Calculated properties

Within r2SCAN+rVV10 with HSE06 band edges, an Ar interstitial defect (Ar$_{\mathrm{i}}$) in 2H-tungsten(IV) sulfide (space group No. 194) (with the pure elements as reservoirs) (remark: a lower state may be missing; not converged with the cell's size; not checked against measurements) is found to have a formation energy with Fermi level in mid gap of 3.91 eV and a most stable charge with Fermi level in mid gap of 0.00 e. A Cr interstitial defect (Cr$_{\mathrm{i}}$) in ordered Ga$_{0.125}$Al$_{0.875}$N (space group No. 8) (an ordered alloy, with the pure elements as reservoirs) was studied in HSE (remark: a lower state may be missing; a hybrid suits this metal reservoir poorly; not checked against measurements), where its formation energy with Fermi level in mid gap equals 5.85 eV, its most stable charge with Fermi level in mid gap equals 2 e, its formation energy with Fermi level at valence band top (charge +3) equals -1.10 eV, its formation energy with Fermi level at valence band top (charge +2) equals 0.62 eV, its formation energy with Fermi level at valence band top (charge +1) equals 3.46 eV and its formation energy with Fermi level at valence band top (charge 0) equals 7.62 eV.